Task: estimate the HSE06 hybrid DFT result for K3Rb3H4Br2 (space group C2).
Answer: mean distance d_avg of the 6 nearest atoms from the Br site 3.289 Å

Q: What does r2SCAN meta-GGA give for CsGeO₆Br (space group P312, No. 149) (remark: doubtful: two programs disagree under PBEsol)?
A: The mean distance d_avg of the 6 nearest atoms from the Br site is 1.807 Å.

Q: What does r2SCAN meta-GGA give for Ca₂N₂Br (space group C2/c, No. 15)?
A: The mean distance d_avg of the 6 nearest atoms from the Br site is 3.125 Å.